| crystal | space group | case | method | result |
|---|---|---|---|---|
| CrPrTeO₆ | P3̄1c | - | r2SCAN+U | nearest neighbours (Te–O) 1.93 Å; nearest neighbours (Cr–O) 1.99 Å; nearest neighbours (Pr–O) 2.43 Å |
| In$_{4}$P$_{6}$N$_{12}$S | Cm | electron transport | HSE06 + SOC | Seebeck coefficient at 600 K (doping 1e+18 per cm³) -688 μV/K; Seebeck coefficient at 600 K (doping 1e+19 per cm³) -490 μV/K; Seebeck coefficient at 600 K (doping 1e+20 per cm³) -298 μV/K; Seebeck coefficient at 600 K (doping 1e+21 per cm³) -128 μV/K |
| LaSiP$_{3}$ | P2$_{1}$/c | - | r2SCAN | highest polar longitudinal frequency 517 cm-1 |
| MoTi$_{3}$Sr$_{6}$O$_{14}$ | Pmm2 | - | r2SCAN+U | magnetic moment 0.00 μB/atom |